According to HSE06, a Na_C center in carbon (C) (No. 227) (charge -2, spin 1/2, about C3v symmetry, nucleus: Na with 12 C at 1.86 to 2.57 Å, part of the defect, 1.86 Å from the atom with the most spin) (remark: the isotropic part lacks core polarization) has a ²³Na A-tensor eigenvalue with the smallest absolute value of -49.5 MHz, an intermediate-magnitude principal value of the ²³Na hyperfine tensor of -49.5 MHz and a principal component of the sodium-23 hyperfine interaction with the greatest magnitude of 65.0 MHz.